DFT results

At the MACE-MPA-0 (machine-learned potential) level, CaRuO4 [I41/a] (-1% biaxial strain in the (001) plane) shows an elastic strain energy of 1.065 meV/atom and a mean in-plane stress (negative in compression) of -1.287 GPa. At the r2SCAN level, ZnGa3Ge4 [Imm2] shows a density of states within about 0.2 eV of the Fermi energy of 0.370 states/eV per atom. According to HISS, TiPtZn [P4/nmm] has a calculated VBM–CBM gap of 0.00 eV. According to HSE06, LaCoAl5 [P4/mmm] (at 1.5 GPa) (remark: without LO-TO splitting) has a maximum zone-center phonon frequency (no LO-TO splitting) of 395 cm-1. At the vdW-DF-cx level, Zr6WPt [I4/mmm] (at 4.5 GPa) shows a density of states within about 0.2 eV of the Fermi energy of 1.045 states/eV per atom. According to BLYP, PtAuIn [Imma] has a density of states within about 0.2 eV of the Fermi energy of 0.141 states/eV per atom. According to PBEsol, Be3Zn2S3Se2 [R3m] has an electron effective mass of 0.39 m_e. At the PBEsol level, BAl₃N₃P [Amm2] shows a V/N of 11.1 Å³ per atom. At the TM level, Sn₄O [Pm3̄m] shows a density of states within about 0.2 eV of the Fermi energy of 0.318 states/eV per atom. According to RPA@r2SCAN, Na₂RhO₂F [P3̄m1] has a formation enthalpy of -1.88 eV atom⁻¹. According to Stillinger-Weber (force field), Zn3S2Te [I-4m2] (+2.4% biaxial strain in the (001) plane) has an elastic strain energy of 10.56 meV/atom and a mean in-plane stress (negative in compression) of 2.989 GPa. According to PET-MAD-S 1.6 (machine-learned potential), ZnSiN2 [R3m] has a formation enthalpy of -0.69 eV atom⁻¹. At the PBEsol level, InSbF₆ [C2/m] shows a calculated min. direct gap of 3.434 eV. According to r2SCAN+D3(BJ), Bi₂S₂BrCl [Pmm2] has a largest normal-mode wavenumber at the simulation cell's Brillouin-zone center of 287.7 cm-1. According to r2SCAN, MgZn₄SSe₄ [R3m] has a calculated VBM–CBM gap of 2.06 eV. At the SG4 level, Hg₂Zn₄S₃Te₃ [P3m1] shows a calculated VBM–CBM gap of 0.00 eV.